MACE-MPA-0 (machine-learned potential) gives Ca2OsGaO6 in No. 225 (remark: not the ground state) a B_0 of 164 GPa.